We ran PBEsol ΔSCF on r2SCAN+rVV10 geometries on a surface Ga atom (bonded to 4 O, and to O of the adsorbate; 2.7 Å below the adsorbate-free surface's top heavy atom) beside the adsorbed product of the step O-MoO2Cl* + H2O → O-MoO2(OH)* + HCl (earlier: MoO2Cl2 binds at O-H and loses Cl as HCl) on a-InGaZnO4 (6.9 OH/nm²) (surface concentration Γ = 0.86 nm⁻²) (remark: its lab check passed, but had no case like this; one small patch, and a learned potential made the glass; the surface is metastable, as it has a lower form; the product may have lower forms) and found that its core-level Ga 2p3/2 binding-energy shift (relative to the substrate's own line) is 0.40 eV.
When the gas-phase dissociative ionization e⁻ + TiCl3(StBu) → TiCl3 + StBu⁺ (rearranged) + 2 e⁻ is calculated with B2GP-PLYP-D3(BJ)//ωB97X-D3(BJ) (remark: not checked against measurements), the thermochemical threshold energy at 0 K is 9.42 eV.
We ran optB88-vdW//r2SCAN+rVV10 on tetrakis(ethylmethylamido)hafnium adsorbed on a full inhibitor layer of acetic acid (bound by AcOH + NH2* → C2H3O2* + NH3; 4.3 per nm²) on a-Si3N4 with an areal density of 4.3 per nm² for NH2 and 4.3 per nm² for NH (lateral cell area: 1.16 nm²) (remark: not checked against measurements; crowded by its periodic images; one patch of a glass that a learned potential made; the slab has a lower form) and found that its molecular adsorption energy (negative if bound) is -1.29 eV.
When the gas-phase reaction TaCl4I → TaCl4 + I is calculated with PBE0-D3(BJ), the bond dissociation enthalpy at 298 K is 207.0 kJ/mol and the reaction entropy at 298 K and 1 bar is 138 J/(mol K).
When a gain peak (mostly the antisymmetric deformation of CH3 bonded to N) in the infrared difference spectrum (after less before, reacting groups only, field normal to the surface, 20 cm-1 line width) of the step Si-H* + Hf(NMe2)4 → Si-Hf(NMe2)3* + HNMe2 on (2×1)-reconstructed Si0.5Ge0.5(100) surface with each dimer atom capped by a single H (lateral cell size 1.2 nm²) is calculated with r2SCAN+rVV10 (remark: not checked against measurements; this method's intensities are noisy on Si and Ge, and weak ones by twofold or more; one random arrangement of the alloy; the product may have lower forms), the infrared intensity gained (per cell, as that of one line of the same height) is 13 km/mol.
When the V_Ni–Ar complex in nickel monoaluminide (Pm-3m) (Ar with 8 Al and 6 Ni neighbors) is calculated with r²SCAN (remark: not checked against measurements; the small cell strains the interstitial, raising its energy), the binding energy of interstitial Ar to the vacancy (positive if they attract, without zero-point energy) is 4.35 eV and the binding energy of interstitial Ar to the vacancy (positive if they attract, with zero-point energy) is 4.37 eV.
When the reaction SiCl3CH3(g) → SiCl2CH3* + Cl* (dissociative adsorption) at two neighbouring top atoms (bare C and bare C) on otherwise H-covered 4H-SiC(000-1) (0.98 nm² slab cell) is calculated with r2SCAN+rVV10, the Si-C distance at the transition state (a bond that the reaction forms) is 3.35 Å, the Cl-C distance at the transition state (a bond that the reaction forms) is 2.17 Å, the Si-Cl distance at the transition state (a bond that the reaction breaks) is 2.14 Å and the lower bound on the transition state's imaginary frequency is 135 cm-1.
We ran r²SCAN on interstitial Ni (Ni_i) diffusion in molybdenum mononitride (Pnma) (axes b < c < a) (remark: not checked against measurements; the perfect host can distort, which makes this less sure) and found that its migration barrier (along [010]) is 2.47 eV, its migration barrier (in all three dimensions) is 2.85 eV and its solution energy at the highest saddle (against bulk Ni) is 7.28 eV.
When an In atom (bonded to 6 O at 2.08 to 2.37 Å) in non-crystalline In–Ga–Zn oxide with [In]:[Ga]:[Zn] = 3:1:2 (defect-free quenched configuration #2) is calculated with r2SCAN with semicore states (remark: such values missed their lab check, which had only other elements; a learned potential made the glass), the quadrupole coupling C_Q of ¹¹⁵In is 186 MHz.
We ran r2SCAN ΔSCF on a Zn atom (neighbours O at 1.89, 1.97, 2.04 and 2.11 Å; nearest metal Ga at 2.84 Å) in non-crystalline In–Ga–Zn oxide with [In]:[Ga]:[Zn] = 4:2:3 (defect-free quenched configuration #5) (remark: not checked against measurements; a learned potential made the glass) and found that its core-level Zn 2p binding-energy shift (relative to its element's mean in the defect-free film) is 0.71 eV.
When the reaction [C6H5N]H* + Ru(EtCp)2 → [C6H5N]Ru(EtCp)* + EtCpH (Ru(EtCp)2 = bis(ethylcyclopentadienyl)ruthenium) at a full inhibitor layer of aniline (bound by aniline + OH* → C6H6N* + H2O; 2.7 per nm²), less one molecule per cell, on a-TiO2 (4.1 OH/nm²) (lateral cell area 1.46 nm², under 10 Pa of gas) is calculated with transition-state theory on optB88-vdW//r2SCAN+rVV10 (remark: not checked against measurements; an unconfirmed saddle; one patch of a glass that a learned potential made; with estimated vibrations), the log10 of the rate constant of the reaction from the adsorbed state in s⁻¹ (250 °C) is -6.5.
When the transition state of hydrogen in-diffusion at the (111) surface of iridium (the most weakly bound atom of an adsorbed layer of 15.5 H atoms/nm² (9 per cell), with the others left on the surface, between its most stable site up to 2.15 Å deep and that 2.15 to 4.3 Å deep) is calculated with rev-vdW-DF2, the vibrational frequency of H in the fixed host (lower of two modes across the path) is 1699 cm⁻¹ and the vibrational frequency of H in the fixed host (higher of two modes across the path) is 1716 cm⁻¹.
When an O atom (bonded to 2 Ga and 2 Zn; 3.81 Å from the defect) at an O vacancy holding one H (charge +1; as H on metal; the missing O was bonded to 2 Ga and 2 Zn; nearest metals Ga at 1.8 Å, Zn at 2.1 Å, Ga at 2.4 Å, Zn at 2.6 Å and Ga at 3.4 Å) in gallium zinc oxide (amorphous, 2 Ga per 1 Zn) is calculated with LAK on r2SCAN geometries (remark: such values missed their lab check; a learned potential made the glass), the quadrupole coupling C_Q of ¹⁷O is 2.30 MHz.
We ran ωB97M-V without VV10//ωB97X-D3(BJ) on gaseous HfCl3(NCO) (name: trichloro(isocyanato)hafnium) and found that its dipole moment is 0.33 D.
When W on Ru's site in B2 RuAl (Pm-3m) is calculated with RPBE (remark: not checked against measurements), the relaxation volume is 4.4 Å³, the slope of the formation energy with tensile biaxial strain in the (001) plane is -56 meV/% and the slope of the formation energy with tensile strain under uniaxial stress along [100] is -19 meV/%.
When the gas-phase dissociative ionization e⁻ + InMe2(OMe) → InMe2⁺ + OCH3 + 2 e⁻ is calculated with B2GP-PLYP-D3(BJ)//ωB97X-D3(BJ) (remark: not checked against measurements), the thermochemical threshold energy at 0 K is 9.18 eV.